Calculated properties

formula & space group & system & functional & remark & result \\
\hline
diamond cubic Si & Fd-3m, cubic & interstitial Ni neighboring a substitutional S impurity, charge +1, spin 1/2, about C1 symmetry, nucleus: Ni with 1 S at 2.22 Å and 5 Si at 2.28 to 2.57 Å, part of the defect and with the most spin & DD-PBE0 on HSE06 geometries & transition-metal guests' couplings missed their lab check; much of the isotropic part may be the PAW potential's error; the orbital term is left out, and may be large & isotropic ⁶¹Ni hyperfine coupling a -134 MHz \\
a Ga dangling bond (backed by three N) with added Cl near the interface of SiO2 on the polar faces of GaN & - & 0.6 Å into the GaN from interface 1, the Ga face, (0001), of GaN against SiO2 & HSE06 & one site in one model; one charge is only metastable; a lower structure may be missing; the passivant doesn't stay bonded at the defect; the defect moves or rebonds away from this site; its depth differs with its charge; this method missed its lab check & transition level above valence band of GaN (-1/-2) 4.23 eV \\
corundum (Al2O3) & - & interstitial Ru, charge -1, spin 1/2, about C1 symmetry, nucleus: Al with 4 O at 1.78 to 2.00 Å and 1 Ru at 2.28 Å, 2.28 Å from the atom with the most spin & HSE06 & this charge is never the stable one; the isotropic part lacks core polarization & isotropic ²⁷Al hyperfine coupling a -19.5 MHz; axial ²⁷Al hyperfine coupling b (A∥ = a + 2b) 1.13 MHz \\
SiC & P63mc & Nb on Si's site at the C core of the basal 90° Shockley partial, 4H polytype, Burgers vector 1/3⟨1-100⟩, line along ⟨11-20⟩, glide plane (0001), core structure: glide set, with the double-period reconstruction, one defect per 12.3 Å of line & r2SCAN & not checked against measurements; an electronic state is unsure & transition level above the bulk valence band (+1/-1, at the core) 1.01 eV; transition level above the bulk valence band (+1/0, in the bulk) 1.78 eV; transition level above the bulk valence band (0/-1, in the bulk) 2.43 eV \\
gaseous LaCl2(OSiMe3) & - & name: dichloro(trimethylsiloxo)lanthanum & ωB97M-V//ωB97X-D3(BJ) & - & C 2p share of the orbital emptied by vertical ionization 46 %; O 2p share of the orbital emptied by vertical ionization 32 %; Si 3p share of the orbital emptied by vertical ionization 5 %; H 1s share of the orbital emptied by vertical ionization 4 %; Cl 3p share of the orbital emptied by vertical ionization 4 %; root-mean-square radius of the orbital emptied by vertical ionization 2.2 Å \\
amorphous InGaZnO4 of low density (4.75 g/cm³) & - & In atom (bonded to 4 O and 1 H; to 5 O without the defect; 1.93 Å from the defect) at an O vacancy holding one H (charge -1; as H on metal; the missing O was bonded to 3 In; nearest metals In at 1.7 Å, In at 1.7 Å, In at 2.2 Å, Zn at 3.1 Å and Zn at 3.3 Å) & r2SCAN & such values missed their lab check, which had only other elements; a learned potential made the glass; it may ionize in a larger cell; metals trap two of the electrons, and in HSE06 such forms are almost never as stable as charge +1 & quadrupole coupling C_Q of ¹¹⁵In 212 MHz; field-gradient asymmetry η 0.49 \\
cubic ScAl & Pm-3m, cubic & vacancy-mediated migration of Li, on Al's site, paired with a vacancy of Al & PBEsol on r2SCAN geometries & the same calculation in r2SCAN missed its lab check; the whole cell distorts, so it may depend on the cell's size; an upper bound & activation energy of diffusion at a fixed vacancy concentration 2.80 eV \\
pristine Rh(111) & - & surface Rh atom (bonded to 9 Rh, and to Cl of the adsorbate; level with the adsorbate-free surface's top heavy atom; one of 6 alike) beside the adsorbed product of the step TiCl3* → TiCl2* + Cl* (earlier: TiCl4 dissociates at its bond to Cl), coverage 1.01 per nm² & r2SCAN on r2SCAN+rVV10 geometries & the product may have lower forms & Bader charge of Rh (ground state) 0.08 e; Bader charge of Rh (with the core hole, counting its charge) -0.04 e; range of the initial-state Rh 3d5/2 shifts over the like atoms (highest less lowest) 0.07 eV \\
splitting of the Si–N linkage of Si(NH2)F2-NHSiH3 (a molecular model of silicon nitride) by a pair of HF molecules in aqueous media & - & 3 further explicit waters, etchant at 1 mol/L, its parts already together, associative path & DLPNO-CCSD(T)/CBS//B3LYP-D4 plus ωB97M-V/SMD solvation & this method missed its lab check; no saddle was found, so a constrained structure stands in for it & Gibbs energy of the fourth transition state relative to the separated reactants (Si-N breaks, 25 °C) -72.3 kJ/mol \\
gas-phase protonolysis TS for WOCl3F + HCl → WOCl4 + HF & - & singlet path & ωB97X-D3(BJ) & - & W-F distance (breaking bond) 2.13 Å; W-F Mayer bond order (breaking bond) 0.45; H-Cl distance (breaking bond) 1.59 Å; H-Cl Mayer bond order (breaking bond) 0.46; W-Cl distance (forming bond) 2.64 Å; W-Cl Mayer bond order (forming bond) 0.53 \\
h-BN & P63/mmc & C on B's site next to Si on B's site, at the measured lattice, charge 0, atom: Si with 3 N at 1.75 to 1.82 Å, part of the defect & r2SCAN ΔSCF & such values missed their lab check; the frozen core may make Si's shifts 10 to 20% too large; less sure, as charge may have moved towards the hole & core-level Si 2p binding-energy shift (relative to Si on B's site at charge +1) -3.38 eV; final-state (screening) part of the Si 2p shift (relative to Si on B's site at charge +1) -0.32 eV \\
zinc-blende GaAs & F-43m, cubic & vacancy on the Ga sublattice neighboring a Si-on-Ga substitution, charge -1, spin 1/2, about C1 symmetry, nucleus: As with 4 Ga at 2.46 to 2.50 Å, 4.08 Å from the atom with the most spin & DD-PBE0 on HSE06 geometries & the isotropic part lacks core polarization & isotropic ⁷⁵As hyperfine coupling a 17.5 MHz; axial ⁷⁵As hyperfine coupling b (A∥ = a + 2b) 17.5 MHz \\
orthorhombic TiSi2 & Fddd, orthorhombic & isolated 0.87 nm thick (111) slab, with a the shortest axis and c the longest, 14 atomic layers, both faces Si-terminated and cut 0.28 Å above the next Si layer, with 4.4 Cl atoms/nm² adsorbed in an ordered layer on the top face, 300 K, current along [1-10] & RPBE on rescaled r2SCAN geometries & not checked against measurements & ballistic conductance per width (Fermi level shifted by -0.2 eV) 5.61 G₀/nm; ballistic conductance per width (Fermi level shifted by -0.1 eV) 4.06 G₀/nm; ballistic conductance per width (Fermi level shifted by +0.1 eV) 4.37 G₀/nm; ballistic conductance per width (Fermi level shifted by +0.2 eV) 3.98 G₀/nm \\
Zn2SnO4 (P4122) with 6.25% Al substitution for Zn (1.5×10²¹ cm⁻³) & - & periodic array of neutral dopants, site beside 6 O, at the undoped r2SCAN lattice, site symmetry 2, no spin-orbit coupling & HSE06 on r2SCAN geometries & this method missed its lab check & rise of the absorption edge (undoped host with as many electrons in rigid bands) 1.384 eV; optical effective mass (undoped host with as many electrons in rigid bands) 0.454 m_e; unscreened plasma energy (undoped host with as many electrons in rigid bands) 2.17 eV \\
gas-phase ligand-exchange reaction ReF6 + SiH2Cl2 → ReClF5 + SiH2ClF & - & - & ωB97X-D3(BJ) & - & Re-F distance (reacting bond in the first reactant) 1.82 Å; Re-F Mayer bond order (reacting bond in the first reactant) 1.07; Hirshfeld charge on the Re in the first reactant 0.92 e; Si-Cl distance (reacting bond in the second reactant) 2.04 Å; Si-Cl Mayer bond order (reacting bond in the second reactant) 1.18; Hirshfeld charge on the Si in the second reactant 0.35 e \\
baddeleyite (ZrO2) & - & Ge-on-Zr substitution neighboring a Ge-on-Zr substitution, charge +1, spin 1/2, about Ci symmetry, nucleus: O with 1 Ge at 1.85 Å and 2 Zr at 2.26 to 2.73 Å, with the most spin, mean of 2 alike & r2SCAN on HSE06 geometries & - & quadrupole coupling eQVzz/h of ¹⁷O 7.03 MHz; net spin on the atom (in its Voronoi cell) 0.474 electrons \\
polar orthorhombic (Pca21) Hf0.75Zr0.25O2 with Mg on 3.12% of the cation sites and compensating vacancies on 1.56% of the O sites & - & stress-free, one quasi-random Hf23Zr8MgO63 cell, single domain, axis 1 the long one and 3 along the polarization as counted from fluorite & r2SCAN & not checked against measurements & piezoelectric constant d33 -1.3 pm/V; piezoelectric constant d31 -3.5 pm/V; piezoelectric constant d32 -2.2 pm/V; piezoelectric constant d15 -3.5 pm/V; piezoelectric constant d24 7.1 pm/V; piezoelectric constant d33,f of a clamped film (along c) -2.98 pm/V \\
the aqueous oxidation of the Si-Si bond of Si(SiH3)F2-SiH3 (a cluster model of silicon) by H2O2 & - & no further explicit waters, etchant at 1 mol/L, one-step oxidation & LC-ωPBE-D3(BJ)/SMD//B3LYP-D4 & this method missed its lab check; the change with temperature is unreliable; a closed shell was kept, though an open one is lower & log10 of the Eyring rate per bond in s⁻¹ (80 °C, 1 mol/L of etchant) -12.8 \\
4H-SiC (space group P6₃mc) with 1.56% of the C atoms replaced by Cd (7.6×10²⁰ cm⁻³) & - & periodic array of neutral dopants, site beside 4 Si (hexagonal), at the undoped r2SCAN lattice, site symmetry 3m, no spin-orbit coupling & r2SCAN & not checked against measurements & calculated mean energy of the second-lowest minority-spin impurity band in the gap (above the valence band edge) 2.44 eV; calculated bottom of the second-lowest minority-spin impurity band in the gap (above the valence band edge) 2.17 eV; calculated top of the second-lowest minority-spin impurity band in the gap (above the valence band edge) 2.66 eV; filling of the second-lowest minority-spin impurity band in the gap 0.0 %; share on Cd of the second-lowest minority-spin impurity band in the gap 28 %; share on Cd's neighbors of the second-lowest minority-spin impurity band in the gap 29 % \\
Ti–N bond breaking by OH⁻(aq) in the TiF3-NHTi(OH)3 cluster model of an oxidized Ti nitride surface & - & 3 further explicit waters, etchant at 1 mol/L, hydrolysis & ωB97M-V/SMD//B3LYP-D4 & this method missed its lab check; includes the metal's uptake of water; the metal may hold too few waters; forms with a further bridge, which can be much lower, were left out & electronic energy of the reactant complex relative to the separated reactants -246.8 kJ/mol; electronic energy of the product complex relative to the separated reactants -288.8 kJ/mol \\
MnCl2 surface with (10-14) orientation & - & reaction Mn* + 2 Cl* + HBr(g) → Mn vacancy + MnClBr(g) + HCl(g) at a top Mn atom (originally bonded to 5 Cl), 1.58 nm² cell & HSE06-D3(BJ)//r2SCAN+rVV10 & r2SCAN+rVV10 missed its lab check on which materials etch & overall reaction energy per atom removed 2.88 eV \\
gas-phase Ru(p-cymene)(chd) + CH3 ⟶ Ru(cyclo[C(C(CH3)2)CHCHC(CH3)CHCH])(chd) + CH4 & - & chd: 1,3-cyclohexadiene, cymene: p-cymene & ωB97X-D3(BJ) & - & activation entropy at 298 K and 1 bar (from separated reactants, doublet path) -140.5 J/(mol K); zero-point contribution to the activation enthalpy (from separated reactants, doublet path) -3.4 kJ/mol \\
gaseous Si(allyl)(OMe)3⁺ & - & doublet, cation of: (allyl)trimethoxysilane & ωB97X-D3(BJ) & - & zero-point energy 5.439 eV \\
amorphous In-Ga-Zn-O (In:Ga:Zn = 1:2:1) & - & Ga atom (bonded to 5 O at 1.83 to 2.05 Å), defect-free, quenched sample 5 & r2SCAN & such values missed their lab check; a learned potential made the glass & quadrupole coupling C_Q of ⁷¹Ga -20.5 MHz; field-gradient asymmetry η 0.41 \\